First-principles data

breaking of the W-O bond in a cluster model of WO3, WO2(OH)-OWO2OH, on reaction with F⁻ in the aqueous phase, microsolvated with 1 extra explicit H₂O, c(etchant) = 1 mol L⁻¹, new group adds to the metal first by r2SCAN-D4/SMD//B3LYP-D4 (remark: this method missed its lab check; in ωB97M-V/SMD it lies below a neighboring minimum, so is no barrier from that side; includes the metal's uptake of water; the metal may hold too few waters; with so few waters the separated reactants lie too high, so the etchant seems too reactive; forms with a further bridge, which can be much lower, were left out) → Gibbs energy of the second transition state relative to the separated reactants (W-O forms, W-O breaks and H transfer, 25 °C) -78.0 kJ/mol
breaking of the Si-Sn bond in a cluster model of SiGeSn, SiH2(OH)-SnH3, on reaction with F⁻ in the aqueous phase, extra explicit waters: 3, etchant: 1 M, mechanism: associative by ωB97M-V/C-PCM//B3LYP-D4 (remark: this method missed its lab check; no saddle was found, so a constrained structure stands in for it; in ωB97M-V/SMD it lies below a neighboring minimum, so is no barrier from that side) → free energy of the second transition state (Si–Sn bond breaking) relative to the isolated reactants at 25 °C 19.0 kJ mol⁻¹
aqueous cleavage of the Ti-N bond of Ti(NH2)3-NHTi(NH2)3 (a cluster model of a nitrogen-rich nitride of Ti) by HF2⁻, extra explicit waters: 3, etchant: 1 M, path: new group binds to the metal first by r2SCAN-D4/SMD//B3LYP-D4 (remark: this method missed its lab check; no saddle was found, so a constrained structure stands in for it; includes the metal's uptake of water; the metal may hold too few waters; forms with a further bridge, which can be much lower, were left out) → free energy of the second transition state (Ti–N bond breaking) relative to the isolated reactants at 25 °C -338.8 kJ mol⁻¹
the aqueous cleavage of the Si-Ge bond of Si(OH)-Ge at a corner of a ten-atom cage cut from silicon and capped with H, as on a (111) face, with Si elsewhere (a cluster model of SiGe) by HF2⁻, 3 further explicit waters, etchant at 1 mol/L, associative path by r2SCAN-D4/SMD//B3LYP-D4 (remark: this method missed its lab check; no saddle was found, so a constrained structure stands in for it) → free energy of the second transition state (Si–Ge bond breaking) relative to the isolated reactants at 25 °C 51.2 kJ mol⁻¹